DFT results

| Compound | Symmetry | Method | Bulk modulus [GPa] |
|---|---|---|---|
| Cu1 Os4 V5 | P4/mmm | PET-OMat-S (machine-learned potential) | 242 |